Calculated properties

crystal, space group, functional, remark, energy of mixing from Cs2NaInCl6 and Cs2NaInBr6 in the Fm-3m structure [meV/atom]
Cs2NaInBr3Cl3, Fmm2, LDA, doubtful: the cell and its end members may not have kept one structure, 5.931